With optB88-vdW//rev-vdW-DF2, we obtain for SiHF(a) → SiF(a) + H(a) on the Si-terminated (10-12) face of NbSi2 (remark: the same calculation in rev-vdW-DF2 missed its lab check; the surface itself rearranges) an E_a from the adsorbed reactant of 0.22 eV.
With ωB97M(2) with measured sublimation enthalpies, we obtain for the reaction MoF5(g) + 5/4 N2H4(g) → Mo(s) + 5/4 N2(g) + 5 HF(g) (remark: the same calculation in ωB97M-V missed its lab check) an enthalpy change of the reaction at 298 K of -1.61 eV.
With r2SCAN on HSE06 geometries, we obtain for a Ga vacancy (V_Ga) in indium gallium zinc oxide (P2/m, monoclinic) (Ga and Zn ordered in rows, charge -2, spin 1/2, about Cs symmetry, nucleus: Zn with 4 O at 1.95 to 2.01 Å, 1.97 Å from the atom with the most spin, mean of 2 alike) (remark: this charge is never the stable one; a lower, rearranged state exists; the state is in doubt; the isotropic part lacks core polarization) an a_iso(⁶⁷Zn) of -19.5 MHz and an axial hyperfine parameter b(⁶⁷Zn) (where A∥ = a + 2b) of -2.43 MHz.
Calculations on the reaction [C6H4N3]* + RuO4 → [C6H4N3]O2RuO2* at a full inhibitor layer of benzotriazole (bound by benzotriazole + OH* → C6H4N3* + H2O; 2.1 per nm²) on amorphous SiO2 film surface with an areal OH density of 4.1/nm² (surface cell area 1.45 nm², p = 10 Pa) with transition-state theory on optB88-vdW//r2SCAN+rVV10 (remark: not checked against measurements; one patch of a glass that a learned potential made; the slab has a lower form; with estimated vibrations) yield an activation energy of the reaction from the adsorbed state, from the local Arrhenius slope at 250 °C of 0.75 eV, a log10[k(250 °C)/s⁻¹] for the adsorbed precursor state reacting of 4.8, a lg(k_rev/s⁻¹), T = 250 °C of 5.3 and a log10(forward TOF / s⁻¹) at 250 °C, without the back reaction of -0.4.